First-principles data

compound	method	largest interstitial void radius, measured to the nearest nucleus [Å]
Nb (bcc) Sigma 11 CSL grain boundary (symmetric tilt, plane (332), rotation axis [1-10])	r²SCAN	2.00